| Compound | Case | Theory | Remark | Quadrupole coupling C_Q of ¹⁷O [MHz] |
|---|---|---|---|---|
| amorphous Ga-Zn oxide (Ga:Zn = 2:1) | O atom (bonded to 3 Ga; 2.68 Å from the defect) at an O vacancy holding one H (charge +1; as H on metal; the missing O was bonded to 2 Ga and 1 Zn; nearest metals Zn at 1.7 Å, Ga at 1.8 Å, Ga at 3.1 Å, Ga at 3.3 Å and Ga at 3.3 Å) | HSE06 on r²SCAN geometries | such values missed their lab check; a learned potential made the glass | 6.49 |
| non-crystalline Ga-Zn oxide of metal composition Ga:Zn = 5:1 | O atom (bonded to 1 Ga and 3 Zn at 1.84 to 2.16 Å), quenched structure 6, no defects | r²SCAN with semicore states | such values missed their lab check; a learned potential made the glass | -2.68 |